We ran mBEEF on rhombohedral Ag<sub>3</sub>Al<sub>4</sub> [R3, No. 146] and found that its electronic density of states near the Fermi level (within about 0.4 eV) is 0.315 states/eV per atom.

We ran DFT (PBEsol) on a (11-20)-oriented rhombohedral ClF<sub>6</sub>K surface [R-3, No. 148] (thickness t = 7.5 Å) and found that its CBM depth below vacuum is 5.13 eV.

We ran DFT (PBEsol) on a neutral Al vacancy defect (site 2 of 4) in monoclinic ordered Sc<sub>0.25</sub>Ga<sub>0.125</sub>Al<sub>0.625</sub>N [Cm, No. 8] (supercell size: 64 atoms, reference: pure elements) and found that its E<sub>f</sub> is 9.62 eV.

When Zn4Ge4Te3Se [P3m1] is calculated with vdW-DF3-opt2 (remark: doubtful: the cell and its end members may not have kept one structure), the E<sub>mix</sub> (ref. ZnGeTe and ZnGeSe, both P3m1) is 6.454 meV per atom.

When a (100)-oriented orthorhombic Cs<sub>2</sub>SbTl surface [Imm2, No. 44] (thickness t = 13.8 Å) is calculated with r2SCAN+D3(BJ)-ATM+SOC (remark: doubtful: it includes the strain energy of another functional's geometry), the surface energy γ is 0.33 J m⁻².

When substitutional Ga on the Ge site (next to 2 S and 4 Se) in monoclinic ordered Sn<sub>0.5</sub>Ge<sub>0.5</sub>S<sub>0.25</sub>Se<sub>1.75</sub> [Pm, No. 6] (site fraction 1/4) is calculated with SevenNet-l3i5+D3(BJ) (machine-learned potential), the substitution energy is -0.40 eV.

We ran HSE06 hybrid DFT on SbNbO4 [C2/c] and found that its calculated VBM–CBM gap is 3.27 eV. As measured, SbNbO4 (Pna21) has a band gap of 3.1 eV (powder).

When a neutral H interstitial defect in cubic Ba<sub>2</sub>NbO<sub>6</sub>Ti [Fm-3m, No. 225] (periodic cell with 30 atoms) is calculated with WC, the electronic density of states near the Fermi level (within about 0.4 eV) is 0.248 states/eV per atom.

We ran r2SCAN meta-GGA on monoclinic Mo<sub>2</sub>Nb<sub>6</sub>Ta [C2/m, No. 12] and found that its average volume per atom is 17.4 Å³/atom.

We ran HSE06 hybrid DFT on the (100) surface of Mg4Zr5 [I4/mmm] (9.4 Å film) and found that its electronic density of states near the Fermi level (within about 0.2 eV) is 0.761 states/eV per atom.

We ran PBEsol+DMFT on substitutional Ni on the Co site in tetragonal CoFe<sub>5</sub> [P4/mmm, No. 123] (site fraction 1/4) and found that its largest long-lived d-shell local moment in the paramagnetic state is 2.046 μ_B and its largest instantaneous d-shell magnetic moment is 2.472 μ_B.

We ran HSE06 hybrid DFT on substitutional Pb on the Al site in tetragonal AlZnZr<sub>2</sub> [I4/mmm, No. 139] (site fraction 1/8) and found that its substitution energy is 0.50 eV.